At the r2SCAN level, wurtzite Al0.67Sc0.33N with Mg on 8.33% of the cation sites and Si on 8.33% of the cation sites (stress-free, one quasi-random Al24Sc16Si4Mg4N48 cell, single domain) (remark: not checked against measurements) shows an elastic constant C11 of 296 GPa, an elastic constant C12 of 141 GPa, an elastic constant C13 of 127 GPa, an elastic constant C33 of 197 GPa and an elastic constant C44 of 98 GPa.
At the r2SCAN level, ZnO (wurtzite), Na content 25% and Ga content 25% of cation sites (stress-free, one quasi-random Zn24Na12Ga12O48 cell, single domain) (remark: not checked against measurements; the gap is narrow, which makes responses unsure) shows an elastic constant C11 of 152 GPa, an elastic constant C12 of 87 GPa, an elastic constant C13 of 81 GPa, an elastic constant C33 of 152 GPa and an elastic constant C44 of 34 GPa.
According to PBEsol, wz-AlN with a cation-site Nd concentration of 16.7% (stress-free, one quasi-random Al40Nd8N48 cell, single domain) (remark: not checked against measurements) has an elastic constant C11 of 282 GPa, an elastic constant C12 of 130 GPa, an elastic constant C13 of 108 GPa, an elastic constant C33 of 284 GPa and an elastic constant C44 of 78 GPa.
According to r²SCAN+rVV10, polar orthorhombic ZrO2 (space group Pca2_1) with 3.12% of the cations replaced by Ca and 6.25% by Ta (stress-free, one quasi-random Zr29Ta2CaO64 cell, single domain, axis 1 the long one and 3 along the polarization as counted from fluorite) (remark: not checked against measurements) has an elastic constant C11 of 367 GPa, an elastic constant C22 of 380 GPa, an elastic constant C33 of 366 GPa, an elastic constant C23 of 124 GPa, an elastic constant C13 of 108 GPa and an elastic constant C12 of 143 GPa.
At the HSE06 level, polar orthorhombic (Pca21) ZrO2 with Sc on 9.38% of the cation sites and V on 9.38% of the cation sites (stress-free, one quasi-random Zr26Sc3V3O64 cell, single domain, axis 1 the long one and 3 along the polarization as counted from fluorite) (remark: not checked against measurements) shows an elastic constant C11 of 271 GPa, an elastic constant C22 of 347 GPa, an elastic constant C33 of 363 GPa, an elastic constant C23 of 122 GPa, an elastic constant C13 of 74 GPa and an elastic constant C12 of 98 GPa.
According to PBEsol, wz-AlN with a cation-site Lu concentration of 33.3% ((0001) film at +3% biaxial strain, one quasi-random Al32Lu16N48 cell, single domain) (remark: not checked against measurements) has an elastic constant C11 of 246 GPa, an elastic constant C12 of 118 GPa, an elastic constant C13 of 119 GPa, an elastic constant C33 of 162 GPa and an elastic constant C44 of 103 GPa.
According to HSE06, wz-GaN with a cation-site Sb concentration of 25% (stress-free, one quasi-random Ga36Sb12N48 cell, single domain) (remark: not checked against measurements) has an elastic constant C11 of 230 GPa, an elastic constant C12 of 100 GPa, an elastic constant C13 of 101 GPa, an elastic constant C33 of 287 GPa and an elastic constant C44 of 73 GPa.
According to LDA, the polar orthorhombic Pca21 phase of ZrO2 in which lanthanum replaces 6.25% of the cations, filling consecutive cation planes normal to c one at a time, and 1.56% of the oxygen atoms are removed for charge balance (stress-free, Zr30La2O63 cell, single domain, axis 1 the long one and 3 along the polarization as counted from fluorite) (remark: not checked against measurements) has an elastic constant C11 of 369 GPa, an elastic constant C22 of 355 GPa, an elastic constant C33 of 330 GPa, an elastic constant C23 of 110 GPa, an elastic constant C13 of 125 GPa and an elastic constant C12 of 157 GPa.
At the LDA level, polar orthorhombic ZrO2 (space group Pca2_1) with 3.12% of the cations replaced by Ba and 6.25% by Nb (stress-free, one quasi-random Zr29Nb2BaO64 cell, single domain, axis 1 the long one and 3 along the polarization as counted from fluorite) (remark: not checked against measurements) shows an elastic constant C11 of 371 GPa, an elastic constant C22 of 370 GPa, an elastic constant C33 of 337 GPa, an elastic constant C23 of 125 GPa, an elastic constant C13 of 117 GPa and an elastic constant C12 of 156 GPa.
At the r2SCAN level, charge-compensated Y/Ti co-doped polar orthorhombic ZrO2 (Pca2_1) with Y on 6.25% and Ti on 3.12% of cation sites and vacancies on 1.56% of O sites (stress-free, one quasi-random Zr29Y2TiO63 cell, single domain, axis 1 the long one and 3 along the polarization as counted from fluorite) (remark: not checked against measurements) shows an elastic constant C11 of 312 GPa, an elastic constant C22 of 367 GPa, an elastic constant C33 of 372 GPa, an elastic constant C23 of 120 GPa, an elastic constant C13 of 93 GPa and an elastic constant C12 of 119 GPa.
According to HSE06, GaN (wurtzite), Sr content 8.33% and Si content 8.33% of cation sites (stress-free, one quasi-random Ga40Sr4Si4N48 cell, single domain) (remark: not checked against measurements) has an elastic constant C11 of 308 GPa, an elastic constant C12 of 120 GPa, an elastic constant C13 of 101 GPa, an elastic constant C33 of 327 GPa and an elastic constant C44 of 84 GPa.
At the LDA level, wz-Al0.83Sc0.17N with a cation-site Y concentration of 8.33% (stress-free, one quasi-random Al36Sc8Y4N48 cell, single domain) (remark: not checked against measurements) shows an elastic constant C11 of 306 GPa, an elastic constant C12 of 155 GPa, an elastic constant C13 of 132 GPa, an elastic constant C33 of 234 GPa and an elastic constant C44 of 96 GPa.
At the PBEsol level, polar orthorhombic (Pca21) Hf0.5Zr0.5O2 with uncompensated vacancies on 1.56% of the O sites ((111) film at -2% biaxial strain, one quasi-random Hf16Zr16O63 cell, single domain, axis 1 the long one and 3 along the polarization as counted from fluorite) (remark: not checked against measurements) shows an elastic constant C11 of 417 GPa, an elastic constant C22 of 393 GPa, an elastic constant C33 of 356 GPa, an elastic constant C23 of 133 GPa, an elastic constant C13 of 135 GPa and an elastic constant C12 of 178 GPa.
According to HSE06, wz-AlN with a cation-site Er concentration of 25% (stress-free, one quasi-random Al36Er12N48 cell, single domain) (remark: not checked against measurements) has an elastic constant C11 of 294 GPa, an elastic constant C12 of 134 GPa, an elastic constant C13 of 120 GPa, an elastic constant C33 of 262 GPa and an elastic constant C44 of 91 GPa.
At the PBEsol level, wz-AlN with a cation-site B concentration of 6.25% (stress-free, one quasi-random Al45B3N48 cell, single domain) (remark: not checked against measurements) shows an elastic constant C11 of 390 GPa, an elastic constant C12 of 139 GPa, an elastic constant C13 of 110 GPa, an elastic constant C33 of 367 GPa and an elastic constant C44 of 115 GPa.
At the r²SCAN+rVV10 level, wurtzite GaN with Sc on 33.3% of the cation sites ((0001) film at +2% biaxial strain, one quasi-random Ga32Sc16N48 cell, single domain) (remark: not checked against measurements) shows an elastic constant C11 of 270 GPa, an elastic constant C12 of 129 GPa, an elastic constant C13 of 118 GPa, an elastic constant C33 of 189 GPa and an elastic constant C44 of 88 GPa.